First-principles data

formula & system & theory & remark & Ga 1s binding energy shift without final-state effects, relative to the Ga average in the defect-free film [eV] & defect-induced initial-state shift in the Ga 1s binding energy of the same atom [eV] \\
\hline
amorphous phase of InGaZnO$_{4}$ (270 K/ps quench) & Ga atom (bonded to 4 O; 3.16 Å from the defect) at an O vacancy holding one H (charge +1; as H on metal; the missing O was bonded to 2 In and 1 Ga; nearest metals Ga at 1.9 Å, In at 2.3 Å, In at 2.6 Å, Zn at 2.8 Å and In at 3.1 Å) & r2SCAN & not checked against measurements; a learned potential made the glass; without the cell's charged background, about 0.2 eV higher per unit of positive charge; with the core hole its sign may differ & 0.25 & 0.14 \\